Computed values

When HCl adsorbed on GaN(10-10), with one OH on each top Ga and one H on each top N (coverage 1.01 per nm², reacted: split into Cl (unbound) and H (on O), 1 Cl-H bond opened) is calculated with r2SCAN+rVV10, the adsorbate Bader charge (all original atoms) is -0.12 e and the adsorbate-induced shift of the vacuum level is 0.62 eV.

When SOCl2 adsorbate on the clean (111) surface of iridium (coverage 0.98 per nm², reacted: split into SO (on Ir) and 2 × Cl (on Ir), 2 S-Cl bonds opened) is calculated with r2SCAN+rVV10, the adsorbate Bader charge (all original atoms) is -1.13 e and the ΔWF on adsorption is -0.30 eV.